formula, case, method, remark, electromechanical coupling kt² [%]
wurtzite GaN doped with 25% Sc on the cation sites, "stress-free, one quasi-random Ga36Sc12N48 cell", r²SCAN, not checked against measurements, 6.4
wurtzite AlN with Ca on 16.7% of the cation sites and Hf on 16.7% of the cation sites, "(0001) film at +2% biaxial strain, one quasi-random Al32Ca8Hf8N48 cell", r²SCAN, the same calculation in r2SCAN+rVV10 missed its lab check, 16.6
wurtzite Al₀.₆₇Sc₀.₃₃N with substitutional Ti (2.08% of cations) and substitutional C (2.08% of anions), "stress-free, one quasi-random Al31Sc16TiCN47 cell", r²SCAN, the same calculation in r2SCAN+rVV10 missed its lab check, 20.4
wurtzite GaN doped with 33.3% Y on the cation sites, "(0001) film at -2% biaxial strain, one quasi-random Ga32Y16N48 cell", LDA, not checked against measurements, 5.9
wurtzite AlN doped with 33.3% Sc on the cation sites, "(0001) film at +3% biaxial strain, one quasi-random Al32Sc16N48 cell", LDA, the same calculation in r2SCAN+rVV10 missed its lab check; functionals disagree widely, 53.5
wurtzite AlN doped with 16.7% Y on the cation sites, "(0001) film at -3% biaxial strain, one quasi-random Al40Y8N48 cell", r2SCAN+rVV10, this method missed its lab check, 3.9
wurtzite AlN co-doped with Sr (4.17% of cation sites) and Sn (4.17% of cation sites), "stress-free, one quasi-random Al44Sr2Sn2N48 cell", HSE, the same calculation in r2SCAN+rVV10 missed its lab check, 7.1
wurtzite AlN co-doped with Li (16.7% of cation sites) and P (16.7% of cation sites), "stress-free, one quasi-random Al32Li8P8N48 cell", HSE, the same calculation in r2SCAN+rVV10 missed its lab check, 9.4
wurtzite AlN with Mg on 25% of the cation sites and Ta on 12.5% of the cation sites, "(0001) film at -1% biaxial strain, one quasi-random Al30Mg12Ta6N48 cell", LDA, the same calculation in r2SCAN+rVV10 missed its lab check, 13.6
wurtzite AlN co-doped with In (8.33% of cation sites) and Lu (8.33% of cation sites), "stress-free, one quasi-random Al40In4Lu4N48 cell", HSE, the same calculation in r2SCAN+rVV10 missed its lab check, 7.8
wurtzite ZnO with Be on 16.7% of the cation sites, "stress-free, one quasi-random Zn40Be8O48 cell", HSE, not checked against measurements, 5.0
wurtzite AlN with B on 8.33% of the cation sites, "(0001) film at +1% biaxial strain, one quasi-random Al44B4N48 cell", r²SCAN, the same calculation in r2SCAN+rVV10 missed its lab check, 7.2
wurtzite GaN co-doped with Mg (8.33% of cation sites) and Sn (8.33% of cation sites), "stress-free, one quasi-random Ga40Mg4Sn4N48 cell", r2SCAN+rVV10, not checked against measurements, 2.7
wurtzite GaN with Ca on 12.5% of the cation sites and Ti on 12.5% of the cation sites, "stress-free, one quasi-random Ga36Ca6Ti6N48 cell", GGA-PBEsol, not checked against measurements, 3.9
wurtzite AlN doped with 4.17% B on the cation sites, "stress-free, one quasi-random Al46B2N48 cell", GGA-PBEsol, the same calculation in r2SCAN+rVV10 missed its lab check, 7.1
wurtzite AlN doped with 33.3% In on the cation sites, "(0001) film at -3% biaxial strain, one quasi-random Al32In16N48 cell", r²SCAN, the same calculation in r2SCAN+rVV10 missed its lab check, 1.8
wurtzite GaN co-doped with Sr (4.17% of cation sites) and Hf (4.17% of cation sites), "stress-free, one quasi-random Ga44Sr2Hf2N48 cell", r²SCAN, not checked against measurements, 2.3
w-AlN with 6.25% Zr and 2.08% compensating vacancies on the cation sublattice, "(0001) film at -2% biaxial strain, one quasi-random Al44Zr3N48 cell", r²SCAN, the same calculation in r2SCAN+rVV10 missed its lab check, 10.0
wurtzite Al0.67Sc0.33N with Y on 8.33% of the cation sites, "(0001) film at -2% biaxial strain, one quasi-random Al28Sc16Y4N48 cell", r²SCAN, the same calculation in r2SCAN+rVV10 missed its lab check, 12.0
wurtzite AlN co-doped with Mg (8.33% of cation sites) and Zr (8.33% of cation sites), "(0001) film at +3% biaxial strain, one quasi-random Al40Mg4Zr4N48 cell", LDA, the same calculation in r2SCAN+rVV10 missed its lab check, 29.5
wurtzite AlN in which Zn replaces 6.25% of the cations and 2.08% of the N sites are left vacant for charge compensation, "stress-free, one quasi-random Al45Zn3N47 cell", HSE, the same calculation in r2SCAN+rVV10 missed its lab check, 7.7
w-Al₀.₇₅Sc₀.₂₅N with 18.8% Si and 6.25% compensating vacancies on the cation sublattice, "stress-free, one quasi-random Al24Sc12Si9N48 cell", LDA, the same calculation in r2SCAN+rVV10 missed its lab check, 25.0
wurtzite Zn₀.₆₇Mg₀.₃₃O in which Li replaces 8.33% of the cations and 4.17% of the O sites are left vacant for charge compensation, "stress-free, one quasi-random Zn28Mg16Li4O46 cell", HSE, not checked against measurements, 13.1
wurtzite Al₀.₆₇Sc₀.₃₃N in which Be replaces 12.5% of the cations and 4.17% of the N sites are left vacant for charge compensation, "stress-free, one quasi-random Al26Sc16Be6N46 cell", GGA-PBEsol, the same calculation in r2SCAN+rVV10 missed its lab check, 28.5